compound & space group & method & lowest principal unscreened plasma frequency [eV] & lowest volume plasmon energy E$_p$ [eV] \\
\hline
NbV$_2$B$_4$ & Immm, #71 & r2SCAN & 4.62 & 23.50 \\